Calculated properties

Mg₂Pt₅B (space group I4mm, No. 107) | PBEsol + spin-orbit coupling | highest phonon energy: 88 meV
Ho2RhSi3 (space group P63/mmc) | r2SCAN | highest phonon energy: 58 meV
Mn5Si3-type Ti₅Si₃ | r2SCAN | highest phonon energy: 56 meV
AlB2-type NbB2 (space group P6/mmm) | r2SCAN | highest phonon energy: 100 meV